DFT results

Q: What does r²SCAN give for an In atom (neighbours O at 2.03, 2.12 and 2.17 Å; H at 1.71 Å; nearest metal Zn at 3.03 Å; 1.71 Å from the defect) at an O vacancy holding two H (charge 0; as two H on metals; the missing O was bonded to 2 In and 1 Zn; nearest metals In at 2.1 Å, In at 2.5 Å, Zn at 2.5 Å, Zn at 2.6 Å and Zn at 3.7 Å) in low-density amorphous InGaZnO4 (4.75 g/cm³) (remark: such values missed their lab check, which had only other elements; a learned potential made the glass)?
A: The quadrupole coupling constant C_Q of ¹¹⁵In is -456 MHz and the electric-field-gradient (EFG) asymmetry η is 0.14.